Relaxed structures from a DFT study of interstitial Ti in Ge4SeS3 (P-1)

They can include metastable forms and reference structures, such as a clean host or a free molecule. Learned potentials proposed many of the starting structures, and made any amorphous part.

A periodic cell (Ge32S24Se8Ti, charge +1, atomic moments summing to 0.8 μB), relaxed in r2SCAN+rVV10:
65
Lattice="2.3529 -11.3034 -0.0003 -11.5463 -0.0593 -0.0006 -3.515 2.8268 -10.6645" pbc="T T T"
Ge -10.707 -4.91 -10.377
Ge -8.293 -1.336 -9.948
Ge -6.847 -7.461 -9.433
Ge -1.067 -7.526 -9.392
Ge -4.436 -4.585 -9.421
Ge -2.248 -1.748 -9.404
Ge -5.68 1.019 -9.335
Ge -11.504 1.072 -9.28
S -12.745 -5.171 -9.245
S -3.43 -7.888 -9.081
S -9.237 -7.794 -9.1
S -6.794 -5.067 -9.063
S -4.639 -2.198 -9.107
S -10.454 -1.984 -9.118
S -8.101 0.813 -9.056
S -13.883 0.606 -9.032
Ti -8.789 -3.798 -8.948
S -3.876 -5.02 -7.056
S -9.678 -4.949 -6.997
Se -7.602 -2.217 -6.993
S -5.206 0.604 -6.988
Se -0.569 -7.761 -6.884
Se -6.343 -7.72 -6.905
Se -1.733 -2.124 -6.937
S -10.997 0.747 -6.935
Ge -1.486 -4.638 -6.809
Ge -9.581 -7.395 -6.734
Ge -3.808 -7.409 -6.727
Ge -5.084 -1.833 -6.749
Ge -10.772 -1.66 -6.71
Ge -2.827 1.001 -6.65
Ge -8.604 1.058 -6.609
Ge -7.632 -4.468 -5.862
Ge -9.904 -9.57 -4.007
Ge -4.155 -9.557 -3.973
Ge -1.929 -6.778 -3.985
Ge -11.176 -3.949 -4.008
Ge -5.254 -3.887 -3.9
Ge -8.794 -1.156 -3.916
Ge -2.995 -1.1 -3.941
Ge -7.712 -6.746 -3.829
Se -6.258 -0.772 -3.762
S -1.799 -9.16 -3.651
S -7.552 -9.095 -3.657
Se -10.957 -6.454 -3.743
S -8.742 -3.607 -3.715
Se -11.997 -0.787 -3.72
Se -5.186 -6.391 -3.633
S -2.913 -3.53 -3.632
S -4.696 -9.249 -1.583
S 1.161 -9.173 -1.634
S -2.3 -6.357 -1.574
S 0.008 -3.583 -1.612
S -3.415 -0.68 -1.583
S -8.12 -6.347 -1.474
S -5.857 -3.439 -1.496
S -8.97 -1.204 -1.519
Ge -7.123 -9.753 -1.343
Ge -1.198 -9.573 -1.295
Ge -2.369 -3.93 -1.283
Ge -5.81 -0.974 -1.26
Ge -4.598 -6.897 -1.224
Ge 1.029 -6.78 -1.229
Ge -8.332 -3.655 -1.192
Ge -11.389 -1.211 -1.22
